Computed values

Crystal	Symmetry	Method	Result
rhombohedral iridium sesquiselenide	#167	r2SCAN	magnetic moment per atom 0.00 Bohr magnetons per atom
trigonal Ge2As2Te5	#164	r²SCAN with independent particles and optB86b-vdW's gap	electronic contribution to the relative permittivity at the independent-particle level 74.94; difference in optical absorption threshold between polarizations 0.05 eV